| formula | space group | system | method | average C–O bond length over 2 bonds to the defect C [Å] |
|---|---|---|---|---|
| HfZrO4 | Pc, #7 | C(O)-Ta(Hf) pair, polar o-phase, alternating Hf/Zr (001) layers, q = +3, 3-coordinate O site, defect point group C1 | RPBE at r2SCAN's lattice | 1.505 |